transition state for the gas-phase silylation reaction Pt(CH2CHCH2)2 + Si2H6 → Pt(CH2CHCH2)(SiH3) + SiH3CH2CHCH2, spin multiplicity 1, reaction step 2/2 | ωB97X-D3(BJ) | Pt-C distance (bond that the reaction breaks) 2.20 Å | Pt-C Mayer bond order (bond that the reaction breaks) 1.05 | Si-Si distance (bond that the reaction breaks) 3.30 Å | Si-Si Mayer bond order (bond that the reaction breaks) 0.09 | Pt-Si distance (bond that the reaction forms) 2.34 Å | Pt-Si Mayer bond order (bond that the reaction forms) 0.87
P-doped silica glass (PSG, atomic P/Si = 1/8, Si32P4O74 supercell), one Cl2 molecule, single-cell bottleneck in a ring containing 9 silicon, 1 phosphorus and 10 oxygen atoms, center-to-nearest-atom distance 1.9 Å in the pristine glass, closest approach 2.76 Å between Cl and O | r²SCAN+rVV10 (remark: not checked against measurements; the glass is a bond-switching model) | barrier to permeation (highest point of the easiest path through the glass, relative to the free gas) 1.45 eV | barrier to diffusion (highest point of the easiest path through the glass, relative to the lowest site) 1.54 eV | zero-point correction to the barrier to permeation 0.05 eV
the reaction AlHF* → AlF* + H* on Al-terminated Al3Ta(110) | optB88-vdW//rev-vdW-DF2 (remark: this method puts whole depositions too far uphill) | reaction energy (each species adsorbed separately) 0.74 eV
C [Fd-3m], Ga on C's site, in its lowest form at each charge | HSE06 | relaxation volume (charge -1, Fermi level at the valence band top) 10.8 Å³ | relaxation volume (charge -1, Fermi level at the conduction band bottom) 9.9 Å³ | slope of the formation energy with tensile biaxial strain in the (001) plane (charge -1, Fermi level at the valence band top) -558 meV/% | slope of the formation energy with tensile strain under uniaxial stress along [110] (charge -1, Fermi level at the valence band top) -276 meV/%
the aqueous cleavage of the Si-H bond of Si(GeH3)(SiH3)(OH)-H (a cluster model of SiGe) by water, 3 further explicit waters, in pure water, direct path with no adduct | r²SCAN-D4/SMD//B3LYP-D4 (remark: this method missed its lab check; the change with temperature is unreliable) | log10 of the Eyring rate per bond in s⁻¹ (80 °C, in pure water) -1.3 | log10 of the Eyring rate per bond in s⁻¹ (160 °C, in pure water) -0.2
SiO2 on a 4H-SiC(11-20) substrate, Si atom (bonded to 2 O at 1.61 to 1.63 Å and 2 C at 1.89 to 1.92 Å; bonded to the added C; 0.8 Å into the amorphous SiO2 from the interface) at interstitial C (charge 0; 0.8 Å into the amorphous SiO2 from the interface) in a stack | PBEsol ΔSCF on HSE06 geometries (remark: atoms' shifts narrowly missed their lab check; one small model of the interface; atoms move off their sites; the frozen core made Si's shifts 12% too large in test molecules; includes this model's interface dipole) | core-level Si 2p binding-energy shift (relative to the mean line inside the 4H-SiC without the defect) 0.91 eV | initial-state part of the Si 2p shift (relative to the mean line inside the 4H-SiC without the defect) 0.34 eV | final-state (screening) part of the Si 2p shift (relative to the mean line inside the 4H-SiC without the defect) 0.57 eV
amorphous GaZnO_x (Ga/Zn = 1/1), Ga atom (neighbours O at 1.75, 1.83 and 1.83 Å; nearest metal Zn at 2.66 Å; 2.08 Å from the defect) at an O vacancy holding one H (charge 0; as H on metal; the missing O was bonded to 2 Ga and 2 Zn; nearest metals Zn at 1.9 Å, Ga at 2.1 Å, Ga at 2.1 Å, Zn at 2.3 Å and Zn at 3.2 Å) | LAK on r²SCAN geometries (remark: not checked against measurements; a learned potential made the glass; the isotropic part lacks core polarization; this form is never the stable one in HSE06) | isotropic ⁶⁹Ga hyperfine coupling 377 MHz | principal ⁶⁹Ga hyperfine value (smallest in size) 321 MHz | principal ⁶⁹Ga hyperfine value (middle in size) 322 MHz | principal ⁶⁹Ga hyperfine value (largest in size) 489 MHz
hydroxylated monoclinic HfO2(001), with 7.6 bridging OH per nm², surface O atom (bonded to H and 2 Hf; accepting an H bond from O, donating an H bond to O; 0.2 Å below the adsorbate-free surface's top heavy atom) beside reacted acetic acid (split into C2H3O2 (on Hf) and H (on O)), coverage 0.95 per nm² | r²SCAN+rVV10 (remark: other products may be lower) | bond length O-H 1.01 Å | shortest bond length O-Hf 2.12 Å | longest bond length O-Hf 2.13 Å | hydrogen-bond length from H to its acceptor (accepted from O) 1.81 Å | hydrogen-bond length from H to its acceptor (donated to O) 1.59 Å
methylated amorphous SiO2 as a model for SiOCH, with 2.8 Si–CH3 nm⁻² and 1.4 OH nm⁻², reaction O-H* + RuO4 → O-RuO3(OH)*, supercell area of 1.45 nm² | optB88-vdW//r²SCAN+rVV10 (remark: r2SCAN+rVV10 missed its lab check on barriers; a lower, reacted state exists; one patch of a glass that a learned potential made; the slab may have a lower form) | activation barrier (from the adsorbed state) 1.38 eV
amorphous In-Ga-Zn oxide (In:Ga:Zn = 2:1:1), In atom (bonded to 5 O; to 6 O without the defect; 2.43 Å from the defect) at an O vacancy (charge +2; the missing O was bonded to 2 In, 1 Ga and 1 Zn; nearest metals Zn at 2.2 Å, Ga at 2.4 Å, In at 2.4 Å, In at 2.6 Å and Zn at 3.5 Å) | LAK on r²SCAN geometries (remark: such values missed their lab check, which had only other elements; a learned potential made the glass) | quadrupole coupling C_Q of ¹¹⁵In 154 MHz
amorphous Al2O3 with 7.2 OH per nm², full inhibitor layer of pyrrole (bound by pyrrole + OH* → C4H4N* + H2O), 1.11 nm² cell, 2.7 molecules per nm² | HSE06-D3(BJ)//r²SCAN+rVV10 (remark: r2SCAN+rVV10 missed its lab check on layers' densities and losses; one patch of a glass that a learned potential made; sensitive to the site; the slab has a lower form; this layer may not form) | mean reaction energy per molecule 0.04 eV | reaction energy of putting back the most weakly held molecule 0.07 eV
the aqueous reaction HF + Si(OH)3(SiH2OH) → SiH2F(OH) + SiH(OH)3, undissociated molecules at 1 mol/L in pure water, no explicit solvent | r²SCAN-D4/SMD//B3LYP-D4 (remark: checked against only a few measurements; the continuum hydrates HF too weakly) | Gibbs energy of reaction at 25 °C -163.2 kJ/mol